Calculated properties

compound & symmetry & functional & result \\
\hline
half-Heusler ZrCoBi & - & r²SCAN & √⟨u²⟩ per Cartesian component for Zr at 298 K 0.067 Å; √⟨u²⟩ per Cartesian component for Co at 298 K 0.069 Å; √⟨u²⟩ per Cartesian component for Bi at 298 K 0.066 Å \\
ScTe & P63/mmc & r²SCAN & √⟨u²⟩ per Cartesian component for Sc at 298 K 0.108 Å; √⟨u²⟩ per Cartesian component for Te at 298 K 0.091 Å \\